DFT results

Task: estimate the r2SCAN+SOC result for a neutral Sr interstitial in SrCu3Ge2 (space group P63/mmc) (36-atom cell, from the pure elements) (remark: doubtful: it includes the strain energy of another functional's geometry).
Answer: defect formation enthalpy ΔH_f 2.58 eV

Task: estimate the r2SCAN+SOC result for a neutral Cu vacancy defect (VCu) in Cu2 Pd1 Y3 (space group P4/mmm) (24-atom cell, from the pure elements) (remark: doubtful: it includes the strain energy of another functional's geometry).
Answer: defect formation enthalpy ΔH_f 1.01 eV

Task: estimate the MS0 result for a neutral F interstitial defect (Fᵢ) in Ca6 Fe1 N5 (space group P6₃/mcm) (24-atom cell, from the pure elements) (remark: doubtful: it includes the strain energy of another functional's geometry).
Answer: defect formation enthalpy ΔH_f -4.28 eV

Q: What does PET-MAD-S 1.6 (machine-learned potential) give for a neutral Ba vacancy defect (VBa) (next to 8 Ba, 5 Ga and 2 Ge) in Ba4 Ga3 Ge1 (space group Pmm2) (32-atom cell, from the pure elements)?
A: The defect formation enthalpy ΔH_f is 2.14 eV.

Task: estimate the r²SCAN result for a neutral Al vacancy defect (VAl) (next to 1 P and 3 Sb) in Al3 In1 P3 Sb1 (space group R3m) (32-atom cell, from the pure elements) (remark: doubtful).
Answer: defect formation enthalpy ΔH_f 2.53 eV

Task: estimate the r2SCAN+D3(BJ) result for a neutral Li interstitial defect (Liᵢ) in Cu2 O8 Ti3 (space group C2/m) (26-atom cell, from the pure elements) (remark: not the ground state; doubtful: it includes the strain energy of another functional's geometry).
Answer: defect formation enthalpy ΔH_f -3.10 eV

Task: estimate the MACE-MPA-0 (machine-learned potential) result for a neutral Ir vacancy defect (VIr) in Ir3 Sc5 (space group P6₃/mcm) (32-atom cell, Sc-rich).
Answer: defect formation enthalpy ΔH_f 0.12 eV

Q: What does HSE06 give for a neutral Zn vacancy defect (VZn) (site 3 of 4) in Cd1 Se2 Te3 Zn4 (space group Cm) (30-atom cell, from the pure elements) (remark: doubtful: it includes the strain energy of another functional's geometry)?
A: The defect formation enthalpy ΔH_f is 3.28 eV.

Task: estimate the PET-MAD-S 1.6 (machine-learned potential) result for a neutral Si interstitial in Ba5GaSi2 (space group I4/mcm) (32-atom cell, from the pure elements).
Answer: defect formation enthalpy ΔH_f 0.21 eV

Task: estimate the r2SCAN+D3(BJ)-ATM result for a neutral Zn vacancy (site 4 of 4) in Rh2PdZn9 (space group P4/mmm) (48-atom cell, from the pure elements).
Answer: defect formation enthalpy ΔH_f 1.00 eV

Task: estimate the PET-MAD-S 1.6+D3(BJ) (machine-learned potential) result for a neutral I vacancy in paraelectric SbSI (space group Pnma) (24-atom cell, from the pure elements).
Answer: defect formation enthalpy ΔH_f 1.94 eV

Q: What does optB88-vdW give for neutral Pt on the Pd site (PtPd) in B1 Ca1 Pd1 Pt3 (space group P6/mmm) (36-atom cell, from the pure elements) (remark: doubtful: it includes the strain energy of another functional's geometry)?
A: The defect formation enthalpy ΔH_f is -0.05 eV.

Task: estimate the r2SCAN+SOC result for a neutral Al vacancy defect (VAl) in Al1 Au4 Mg2 Sc1 (space group R3̄m) (32-atom cell, from the pure elements) (remark: doubtful: it includes the strain energy of another functional's geometry).
Answer: defect formation enthalpy ΔH_f 1.38 eV

Task: estimate the mBEEF result for a neutral O self-interstitial (Oᵢ) in Hf1 O10 V2 W1 (space group P4) (28-atom cell, from the pure elements) (remark: doubtful: it includes the strain energy of another functional's geometry).
Answer: defect formation enthalpy ΔH_f 0.43 eV

Q: What does r²SCAN give for neutral Si on the Zr site (SiZr) in O8 Si1 Ti2 Zr1 (space group Cmmm) (48-atom cell, from the pure elements)?
A: The defect formation enthalpy ΔH_f is 3.04 eV.

Task: estimate the SOGGA result for a neutral Ga vacancy defect (VGa) in Ga1 In4 Mg5 (space group P4/mmm) (40-atom cell, from the pure elements) (remark: doubtful: it includes the strain energy of another functional's geometry).
Answer: defect formation enthalpy ΔH_f 0.91 eV

Q: What does r2SCAN+SOC give for neutral Ti on the Ru site (TiRu) (next to 2 Al and 6 Ti) in Al1 Ru6 Ti5 (space group Immm) (24-atom cell, from the pure elements) (remark: doubtful: it includes the strain energy of another functional's geometry)?
A: The defect formation enthalpy ΔH_f is 2.18 eV.

Task: estimate the PBEsol result for a neutral Al vacancy (next to 6 Al, 3 Cu and 3 Ni) in Ni2CuAl2 (space group R3m) (35-atom cell, from the pure elements).
Answer: defect formation enthalpy ΔH_f 1.41 eV

Task: estimate the PBEsol result for a neutral Pd-on-Au antisite in Pd2AuBi4 (space group R-3m) (28-atom cell, from the pure elements).
Answer: defect formation enthalpy ΔH_f -0.27 eV

Task: estimate the SevenNet-l3i5 (machine-learned potential) result for neutral Hf on the Ge site (HfGe) in Ge1 Hf1 Ir1 (space group P6₃mc) (36-atom cell, from the pure elements).
Answer: defect formation enthalpy ΔH_f 1.32 eV

Task: estimate the PBEsol result for a neutral Fe vacancy defect (VFe) (10-fold site) in Fe9 Ti2 Y1 (space group R3̄m) (36-atom cell, from the pure elements) (remark: doubtful: it relaxed to a cell whose proportions differ from the given one's by over 8%).
Answer: defect formation enthalpy ΔH_f 2.41 eV

Task: estimate the PBEsol result for a neutral Ru-on-Mo antisite in WMoRuIr (space group Pmmm) (32-atom cell, from the pure elements).
Answer: defect formation enthalpy ΔH_f 0.06 eV

Q: What does BEEF-vdW give for a neutral Ga self-interstitial (Gaᵢ) in As1 Ga2 In4 N5 (space group P1) (24-atom cell, from the pure elements) (remark: doubtful: it includes the strain energy of another functional's geometry)?
A: The defect formation enthalpy ΔH_f is 3.36 eV.

Task: estimate the HSE06 result for a neutral As vacancy defect (VAs) in As2 Ga1 In3 N2 (space group Amm2) (32-atom cell, from the pure elements) (remark: doubtful: it includes the strain energy of another functional's geometry).
Answer: defect formation enthalpy ΔH_f 0.83 eV

Task: estimate the HSE06 result for a neutral Ir-on-Pt antisite in W2Ir9Pt (space group P4/mmm) (48-atom cell, from the pure elements) (remark: doubtful: it includes the strain energy of another functional's geometry).
Answer: defect formation enthalpy ΔH_f 0.42 eV

Task: estimate the MACE-MPA-0+D3(BJ) (machine-learned potential) result for a neutral He interstitial defect (Heᵢ) in I1 Mg1 O6 Tl1 (space group P312) (27-atom cell, from the pure elements).
Answer: defect formation enthalpy ΔH_f 0.29 eV

Q: What does r²SCAN give for neutral Zr on the Cu site (ZrCu) in Cu1 Sb3 Zr5 (space group P6₃/mcm) (36-atom cell, from the pure elements)?
A: The defect formation enthalpy ΔH_f is 2.68 eV.

Q: What does r²SCAN give for neutral Al on the Ni site (AlNi) (site 2 of 4) in Al2 Ge1 Ni9 (space group P4/mmm) (48-atom cell, from the pure elements)?
A: The defect formation enthalpy ΔH_f is -0.77 eV.

Task: estimate the r²SCAN result for a neutral Au vacancy (site 1 of 5) in TiAu9 (space group C2/m) (30-atom cell, Au-rich).
Answer: defect formation enthalpy ΔH_f 0.40 eV

Task: estimate the HSE06 result for a neutral C vacancy (site 4 of 6) in VSiC2 (space group P3m1) (48-atom cell, from the pure elements) (remark: doubtful: it includes the strain energy of another functional's geometry).
Answer: defect formation enthalpy ΔH_f 2.38 eV

Q: What does r2SCAN+rVV10+SOC give for a neutral Ir vacancy defect (VIr) in Ir2 Pt1 Zr1 (space group P4/mmm) (32-atom cell, from the pure elements) (remark: doubtful: it includes the strain energy of another functional's geometry)?
A: The defect formation enthalpy ΔH_f is 2.51 eV.

Q: What does r2SCAN+rVV10 give for a neutral Fe vacancy defect (VFe) (next to 4 Fe, 6 Ni and 2 Pd) in Fe6 Ni5 Pd1 (space group Cmmm) (36-atom cell, from the pure elements) (remark: doubtful: it includes the strain energy of another functional's geometry)?
A: The defect formation enthalpy ΔH_f is 1.88 eV.